Computed values

According to G0W0 with spin-orbit coupling, ZnAlAsSe (Pmm2) has a computed energy band gap of 2.3 eV.

At the G0W0 with spin-orbit coupling level, hexagonal Ba$_{3}$MgNb$_{2}$O$_{9}$ (barium magnesium niobate) (P6$_{3}$/mmc, no. 194) shows a computed energy band gap of 5.1 eV.

At the r2SCAN meta-GGA level, monoclinic CoGa$_{3}$Zr$_{3}$ (C2/m, no. 12) shows a computed energy band gap of 0.0 eV.

At the HSE06 hybrid DFT level, triclinic Bi$_{7}$LaO$_{48}$V$_{8}$Zn$_{16}$ (P1, no. 1) shows a computed energy band gap of 4.1 eV.

At the HSE06 hybrid DFT level, Zn5Te4S (Imm2) shows a computed energy band gap of 2.0 eV.

According to r2SCAN+rVV10, rhombohedral InSe$_{3}$Y (R3m, no. 160) has a computed energy band gap of 1.1 eV.

At the r2SCAN meta-GGA level, hexagonal InSe$_{2}$Ta (P$\bar{6}$m2, no. 187) shows a computed energy band gap of 0.0 eV.

At the r2SCAN+rVV10 level, tetragonal ordered Cd$_{0.5}$Zn$_{0.5}$Te (I$\bar{4}$2d, no. 122) shows a computed energy band gap of 1.4 eV.

At the HSE06 hybrid DFT level, ZrMo2O8 (P-3m1) shows a computed energy band gap of 4.5 eV.

According to HSE06 hybrid DFT, triclinic Cl$_{24}$ReRh$_{7}$Se$_{36}$ (P1, no. 1) has a computed energy band gap of 1.2 eV.

According to HSE06 hybrid DFT, orthorhombic AlGaS$_{3}$ (Pnma, no. 62) has a computed energy band gap of 3.8 eV.

At the HSE06 hybrid DFT level, monoclinic Al$_{2}$CrLi$_{3}$O$_{6}$ (C2/m, no. 12) shows a computed energy band gap of 5.7 eV.

According to r2SCANh, monoclinic Lu$_{12}$NbO$_{28}$Sb$_{3}$ (C2/m, no. 12) has a computed energy band gap of 4.1 eV.

According to G0W0 with spin-orbit coupling, monoclinic AgGaMgTe$_{3}$ (Cm, no. 8) has a computed energy band gap of 1.2 eV.

According to HSE06+D3, CuCdAlTe3 (Cm) has a computed energy band gap of 1.6 eV.

According to r2SCAN meta-GGA, tetragonal GaGe$_{2}$Ta$_{5}$ (I4/mcm, no. 140) has a computed energy band gap of 0.0 eV.